Computed values

Crystal, Symmetry, Functional, Atomic volume [Å3/atom]
GeSiS3, P21/c, hybrid DFT (HSE06), 26.2
La3RuIn, P63/mmc, DFT (PBEsol), 28.6